Computed values

| Crystal | Space group | Theory | Remark | c-axis length [angstrom] | Average nearest-neighbor distance at the 6-coordinate Lu site [angstrom] |
|---|---|---|---|---|---|
| LuInGa2O6 | P-3m1 | PBEsol | doubtful | 11.82 | 2.193 |